DFT results

We ran hybrid DFT (HSE06) on an N vacancy near the pseudomorphic Al0.5Ga0.5N/GaN(0001) interface (6.2 Å into the GaN from interface 2, the N face, (000-1), of GaN against Al0.5Ga0.5N, at a site bonded to 4 Ga, Fermi level at the VBM of GaN, against N2 molecules) (remark: one site in one model; not checked against measurements) and found that its formation energy (charge +3) is 0.17 eV, its formation energy (charge +2) is 0.67 eV, its formation energy (charge +1) is 1.07 eV, its formation energy (charge 0) is 4.19 eV and its formation energy (charge -1) is 7.37 eV.

We ran DFT (r2SCAN) on interstitial fluorine in amorphous indium gallium oxide (In:Ga = 1:5) (at a site where it rests at charge -1 as a fluoride ion, with F bonded to Ga at 1.87 Å, Ga at 2.16 Å, Fermi level at the conduction band minimum, against ½F2) (remark: a learned potential made the glass; not checked against measurements; one site in one model) and found that its formation energy (charge -1) is -3.17 eV.

We ran HISS on a hole-induced peroxide defect (self-trapped holes, net charge +2) in amorphous In-Ga-Zn oxide of atomic ratio In:Ga:Zn = 3:1:2 (on atoms within a few Å of an O site at the top of the valence band, originally bonded to Zn at 1.93 Å, Zn at 1.95 Å, Zn at 2.12 Å, In at 2.22 Å, Fermi level at the conduction band minimum, against the perfect film) (remark: a learned potential made the glass; not checked against measurements, and a related check on crystals missed; one site in one model) and found that its formation energy (charge +2) is 3.62 eV.

We ran r2SCAN+rVV10//rev-vdW-DF2 on TiBr2/C49-TiSi2(021) (Si-terminated, a < c < b) (remark: the same calculation in rev-vdW-DF2 missed its lab check) and found that its formation energy (against Ti(s), HBr(g) and H2(g)) is -4.27 eV.

We ran r2SCAN+rVV10//rev-vdW-DF2 on atomic N adsorbed on Co/Si-terminated CoSi(100) precovered with 9.4 SiCl per nm² (1.17 nm² cell) (remark: the same calculation in rev-vdW-DF2 missed its lab check on clean surfaces; the slab's lower magnetic state isn't used) and found that its formation energy (against NH3(g) and H2(g)) is 1.56 eV.

When SiClF on the Si-terminated IrSi(011) surface (axes b < a < c) is calculated with optB88-vdW//rev-vdW-DF2 (remark: the same calculation in rev-vdW-DF2 missed its lab check), the formation energy (against HF(g), SiH4(g), HCl(g) and H2(g)) is -3.58 eV.

We ran DFT (r2SCAN) on chlorine substituting for oxygen in amorphous gallium zinc oxide with Ga:Zn = 5:1 (at an O site originally bonded to Ga at 1.83 Å, Ga at 1.84 Å, Ga at 1.92 Å, Fermi level at the conduction band minimum, against ½Cl2 and ½O2) (remark: a learned potential made the glass; not checked against measurements; one site in one model; the ion has left its site, so it's more like an interstitial near a neutral vacancy) and found that its formation energy (charge -1) is 4.32 eV.

We ran r2SCAN+rVV10//rev-vdW-DF2 on CH2C(O)CHCCH adsorbed on the Al/Ir termination of IrAl(110) (remark: the same calculation in rev-vdW-DF2 missed its lab check) and found that its formation energy (against CH4(g), H2O(g) and H2(g)) is 5.55 eV.

We ran RPBE//rev-vdW-DF2 on CH3CH(CH3)NC(CH3)O adsorbed on Co(0001) (remark: the same calculation in rev-vdW-DF2 missed its lab check) and found that its formation energy (against CH4(g), H2O(g), NH3(g) and H2(g)) is 5.66 eV.

When MoI/MoSi2(10-11) (hexagonal phase, Si termination) is calculated with optB88-vdW//rev-vdW-DF2 (remark: the same calculation in rev-vdW-DF2 missed its lab check), the formation energy (against Mo(s), HI(g) and H2(g)) is -1.23 eV.

We ran r2SCAN+rVV10//rev-vdW-DF2 on CH3N(ads) on Mo(111) (remark: the same calculation in rev-vdW-DF2 missed its lab check) and found that its formation energy (against CH4(g), NH3(g) and H2(g)) is 0.00 eV.

We ran HISS on an intact N2 molecule in the interstitial space of amorphous In–Ga–Zn oxide (In/Ga/Zn = 1/1/4) (at a site beside a void where it rests at charge 0 as an N2 molecule, with N bonded to no metal, and N bonded to no metal, Fermi level at the conduction band minimum, against N2 gas) (remark: a learned potential made the glass; not checked against measurements; without dispersion; one site in one model) and found that its formation energy (charge 0) is 1.13 eV.

We ran HISS on vacant O site near the boundary between non-crystalline SiO2 and non-crystalline InGaZnO4 (model 2) (4.2 Å into the amorphous InGaZnO4 from interface 1, at a site bonded to 3 Ga, Fermi level at the VBM of amorphous InGaZnO4, against O2 molecules) (remark: one site in one model; includes a wider rearrangement of the stack; not converged with the cell's size; a lower structure may be missing; not checked against measurements) and found that its formation energy (charge +2) is -1.95 eV.

We ran r2SCAN+rVV10//rev-vdW-DF2 on Al(N(CH3)2) adsorbed on Al-terminated RuAl(100) (remark: the same calculation in rev-vdW-DF2 missed its lab check) and found that its formation energy (against Al(s), CH4(g), NH3(g) and H2(g)) is 1.63 eV.

We ran rev-vdW-DF2 on SiHOC(CH3)(CHC(CH3)(O)) adsorbed on Ru/Si-terminated CsCl-type RuSi(110) (remark: this method missed its lab check) and found that its formation energy (against CH4(g), H2O(g), SiH4(g) and H2(g)) is 3.42 eV.

We ran HISS on interstitial fluorine in amorphous indium gallium zinc oxide (In:Ga:Zn = 1:4:1) (at a site where it rests at charge -1 as a fluoride ion, with F bonded to Ga at 1.90 Å, Zn at 2.01 Å, Fermi level at the conduction band minimum, against ½F2) (remark: a learned potential made the glass; not checked against measurements; one site in one model) and found that its formation energy (charge -1) is -4.01 eV.